First-principles data

crystal & case & method & remark & oxygen-17 quadrupolar coupling C_Q [MHz] & quadrupole asymmetry parameter η \\
\hline
InGaZnO4 (amorphous, low density, 5.53 g/cm³) & O atom (bonded to 1 In and 2 Ga; 2.81 Å from the defect) at interstitial H (charge -1; as H on metal; nearest metals Ga at 1.5 Å, Ga at 2.5 Å, Zn at 2.8 Å, Ga at 3.3 Å and Ga at 3.4 Å) & r2SCAN meta-GGA & such values missed their lab check; a learned potential made the glass; usually not the lowest form at this charge; includes a lasting rearrangement of the glass & 5.01 & 0.19 \\